Computed values

Compound & Symmetry & Theory & net spin moment [μB per atom] \\
\hline
RuOI2 & Immm, #71 & r2SCAN+rVV10 & 0.00 \\
zirconium boride Zr3B4 & Immm, #71 & DFT (r2SCAN) & 0.03 \\
YUPu2N4 & P2/m & DFT (r2SCAN) & 1.29 \\
Fe3Rh3Pd2 & Immm & DFT (r2SCAN) & 1.76 \\
LaCrN2 & Cmce & DFT (r2SCAN) & 0.00 \\
C3H7O8Yb & P-1 & r2SCAN+rVV10 & 0.05 \\
Ti3IrCu2 & Cmmm & DFT (r2SCAN) & 0.00 \\
lithium copper palladium fluoride Li2CuPdF6 & P1, #1 & DFT (r2SCAN) & 0.00 \\
PbBiCu4FeS6 & Pmc21 & DFT (r2SCAN) & 0.00 \\
RbAmGeS4 & P21, #4 & r2SCAN+rVV10 & 0.86 \\
NpTa2N4 & Cmcm & DFT (r2SCAN) & 0.00 \\
potassium actinium uranium selenide K2AcUSe4 & P2/m, #10 & r2SCAN+rVV10 & 0.38 \\
vanadium zinc germanide V12ZnGe3 & Pmmm, #47 & DFT (r2SCAN) & 0.00 \\
intermetallic Y4GaSn & C2/c, #15 & DFT (r2SCAN) & 0.31 \\
intermetallic V14MoAl & P4/mmm, #123 & DFT (r2SCAN) & 0.00 \\
lithium manganese indium bromide LiMnInBr4 & P21/m, #11 & r2SCAN+U+rVV10 & 0.00 \\